* diamond cubic Si [Fd-3m], Zn on Si's site next to a vacancy of Si, net spin 1 μB at charge -1 and 2 μB at charge -2, in a metastable form at charge -2: DD-r2SCAN (remark: it has rearranged away from the named sites; the spin is unsure; such values missed their lab check) reorganization energy in charge state -1, from the optimized geometry of charge state -2 0.05 eV, reorganization energy in charge state -2, from the optimized geometry of charge state -1 0.15 eV
* monoclinic HfO2 [P21/c], Sr on Hf's site, net spin 0 μB at charge 0 and 1 μB at charge -1, in a metastable form at charge -1: HISS (remark: one charge is never the lowest (negative U); from an extrapolated curve; such values missed their lab check) reorganization energy in charge state 0, from the optimized geometry of charge state -1 3.36 eV
* β-Si3N4 [P63/m], Zn on Si's site, net spin 1 μB at charge +1 and 2 μB at charge 0: HSE06 (remark: the spin is unsure; a lower electronic state was found; from an extrapolated curve; such values missed their lab check) reorganization energy in charge state +1, from the optimized geometry of charge state 0 2.96 eV
* α-quartz SiO2 [P3221], osmium atom occupying a silicon lattice site (Os_Si), spin magnetic moments of 3 and 2 μB in charge states -1 and -2, respectively, metastable in charge state -2: HSE06 (remark: such values missed their lab check) reorganization energy in charge state -1, from the optimized geometry of charge state -2 1.25 eV, S (q = -1, from the q = -2 geometry) 39, effective phonon energy ħΩ in charge state -1, along the -1/-2 configuration coordinate 25 meV, reorganization energy in charge state -2, from the optimized geometry of charge state -1 1.07 eV, S (q = -2, from the q = -1 geometry) 33, effective phonon energy ħΩ in charge state -2, along the -1/-2 configuration coordinate 25 meV
* sapphire (Al2O3), native oxygen interstitial (O_i), total spin moment of 0 μB in the 0 charge state and 1 μB in the -1 charge state: HISS (remark: one charge is never the lowest (negative U); such values missed their lab check) reorganization energy in charge state 0, from the optimized geometry of charge state -1 3.53 eV, S (q = 0, from the q = -1 geometry) 53, effective phonon energy ħΩ in charge state 0, along the 0/-1 configuration coordinate 64 meV, effective phonon energy ħΩ in charge state -1, along the 0/-1 configuration coordinate 66 meV, luminescence band width at 0 K for capture of a hole by the defect with charge -1 0.92 eV
* 4H-SiC [P63mc], P on Si's site next to interstitial H, on the hexagonal site of Si, net spin 1 μB at charge +1 and 0 μB at charge 0, in a metastable form at charge +1: r2SCAN (remark: one charge is never the lowest (negative U); such values missed their lab check) reorganization energy in charge state +1, from the optimized geometry of charge state 0 0.60 eV, S (q = +1, from the q = 0 geometry) 9.8, effective phonon energy ħΩ in charge state +1, along the +1/0 configuration coordinate 56 meV, reorganization energy in charge state 0, from the optimized geometry of charge state +1 0.72 eV, S (q = 0, from the q = +1 geometry) 9.8, effective phonon energy ħΩ in charge state 0, along the +1/0 configuration coordinate 70 meV
* ZnGaInO4 [P2/m], lithium-vacancy pair (Li_Zn–V_O), cations ordered, O site, first shell of 3 In + 1 Zn with mean distance 2.12 Å, m_tot = 0 μB at q = +1 and 1 μB at q = 0, metastable (not lowest-energy) state at q = +1: DD-r2SCAN (remark: one charge is never the lowest (negative U); from an extrapolated curve; such values missed their lab check) reorganization energy in charge state 0, from the optimized geometry of charge state +1 0.92 eV, S (q = 0, from the q = +1 geometry) 36